At the r²SCAN+rVV10 level, MoCl5 adsorbed on a full inhibitor layer of 3-hexyne (bound by hexyne + H* → C6H11*; 2.5 per nm²) on amorphous HfO$_{2}$ with 6.7 OH per 100 Å² of surface (1.19 nm² cell) (remark: one patch of a glass that a learned potential made; the adsorbed precursor is ionized, so this holds only at about one per cell) shows a minimum interatomic distance between Cl of the adsorbed molecule and H of the substrate surface of 2.12 angstrom, an elevation of the precursor's Mo above the highest non-hydrogen atom of the undisturbed layer of 0.1 angstrom and a sum of the Bader net atomic charges over the adsorbed molecule of -0.78 e. At the r²SCAN+rVV10 level, HfCl4 adsorbed on a full inhibitor layer of butanethiol (bound by BuSH + OH* → C4H9S* + H2O; 4.1 per nm²), less one molecule per cell, on amorphous MoO$_{3}$ surface bearing 4.1 OH groups per square nanometer, a model of the native oxide on Mo metal (1.46 nm² cell) (remark: one patch of a glass that a learned potential made) shows a minimum interatomic distance between Cl of the adsorbed molecule and H of the substrate surface of 1.98 angstrom, a shortest hafnium–sulfur distance, from the molecule to an inhibitor of 2.92 angstrom, a minimum interatomic distance between Hf of the adsorbed molecule and O of the substrate surface of 2.14 angstrom, an elevation of the precursor's Hf above the highest non-hydrogen atom of the undisturbed layer of -2.9 angstrom and a sum of the Bader net atomic charges over the adsorbed molecule of -0.09 e. According to r²SCAN+rVV10, MoCl5 adsorbed on a full inhibitor layer of aniline (bound by aniline → C6H6N* + H*; 1.4 per nm²), less one molecule per cell, on dehydrated surface of amorphous SiO$_{2}$ bearing strained, exposed Si centers and 1.4 free OH groups per square nanometer (1.45 nm² cell) (remark: one patch of a glass that a learned potential made; the slab has a lower form) has a minimum interatomic distance between Cl of the adsorbed molecule and H of the substrate surface of 2.30 angstrom, a minimum interatomic distance between Cl of the adsorbed molecule and Si of the substrate surface of 2.24 angstrom, an elevation of the precursor's Mo above the highest non-hydrogen atom of the undisturbed layer of 0.5 angstrom and a sum of the Bader net atomic charges over the adsorbed molecule of -0.61 e. At the r²SCAN+rVV10 level, TiCl4 adsorbed on a full inhibitor layer of acetic acid (bound by AcOH + NH2* → C2H3O2* + NH3; 4.3 per nm²) on a-Si$_{3}$N$_{4}$ with an areal density of 4.3 per nm² for NH$_{2}$ and 4.3 per nm² for NH (1.16 nm² cell) (remark: one patch of a glass that a learned potential made; the slab has a lower form) shows a minimum interatomic distance between Cl of the adsorbed molecule and H of the substrate surface of 2.36 angstrom, a minimum interatomic distance between Ti of the adsorbed molecule and N of the substrate surface of 2.29 angstrom, a shortest titanium–oxygen distance, from the molecule to an inhibitor of 2.07 angstrom, an elevation of the precursor's Ti above the highest non-hydrogen atom of the undisturbed layer of -0.6 angstrom and a sum of the Bader net atomic charges over the adsorbed molecule of -0.16 e. At the r²SCAN+rVV10 level, MoCl5 adsorbed on a full inhibitor layer of ethanethiol (bound by EtSH + OH* → C2H5S* + H2O; 4.5 per nm²) on amorphous Al$_{2}$O$_{3}$ with 7.2 OH per 100 Å² of surface (1.11 nm² cell) (remark: one patch of a glass that a learned potential made; the slab has a lower form) shows a minimum interatomic distance between Cl of the adsorbed molecule and H of the substrate surface of 2.24 angstrom, a shortest molybdenum–sulfur distance, from the molecule to an inhibitor of 2.63 angstrom, an elevation of the precursor's Mo above the highest non-hydrogen atom of the undisturbed layer of 0.5 angstrom and a sum of the Bader net atomic charges over the adsorbed molecule of -0.34 e. According to r²SCAN+rVV10, HfCl4 adsorbed on a full inhibitor layer of trimethoxy(propyl)silane (bound by Si(nPr)(OMe)3 + H* → SiC5H13O2* + CH4O; 1.6 per nm²) on amorphous Ta$_{2}$O$_{5}$ with 4.7 OH per 100 Å² of surface (1.27 nm² cell) (remark: one patch of a glass that a learned potential made; the slab has a lower form) has a minimum interatomic distance between Cl of the adsorbed molecule and H of the substrate surface of 2.05 angstrom, a minimum interatomic distance between Hf of the adsorbed molecule and O of the substrate surface of 2.08 angstrom, an elevation of the precursor's Hf above the highest non-hydrogen atom of the undisturbed layer of -2.0 angstrom and a sum of the Bader net atomic charges over the adsorbed molecule of -0.09 e. According to r²SCAN+rVV10, SiCl4 adsorbed on a-Si$_{2}$N$_{2}$O (NH$_{2}$: 1.7 nm⁻², OH: 3.4 nm⁻², NH: 3.4 nm⁻²) (1.18 nm² cell) (remark: one patch of a glass that a learned potential made; the slab has a lower form) has a minimum interatomic distance between Cl of the adsorbed molecule and H of the substrate surface of 2.68 angstrom and a sum of the Bader net atomic charges over the adsorbed molecule of 0.01 e. According to r²SCAN+rVV10, MoCl5 adsorbed on a full inhibitor layer of (dimethylamino)trimethylsilane (bound by SiMe3(NMe2) + H* → SiC3H9* + C2H7N; 3.4 per nm²), less one molecule per cell, on amorphous TiO$_{2}$ with 4.1 OH per 100 Å² of surface (1.46 nm² cell) (remark: one patch of a glass that a learned potential made) has a minimum interatomic distance between Cl of the adsorbed molecule and H of the substrate surface of 2.55 angstrom, a minimum interatomic distance between Mo of the adsorbed molecule and O of the substrate surface of 2.25 angstrom, an elevation of the precursor's Mo above the highest non-hydrogen atom of the undisturbed layer of -1.3 angstrom and a sum of the Bader net atomic charges over the adsorbed molecule of -0.12 e. According to r²SCAN+rVV10, MoCl5 adsorbed on a full inhibitor layer of acetic acid (bound by AcOH + OH* → C2H3O2* + H2O; 5.7 per nm²), less one molecule per cell, on wurtzite CoO(0001) with 5.7 bridging OH per nm² (a model of cobalt's native oxide) (1.40 nm² cell) (remark: it binds more strongly between the inhibitors) has a minimum interatomic distance between Cl of the adsorbed molecule and H of the substrate surface of 2.21 angstrom, a minimum interatomic distance between Cl of the adsorbed molecule and Co of the substrate surface of 2.34 angstrom, an elevation of the precursor's Mo above the highest non-hydrogen atom of the undisturbed layer of 0.8 angstrom and a sum of the Bader net atomic charges over the adsorbed molecule of -0.76 e.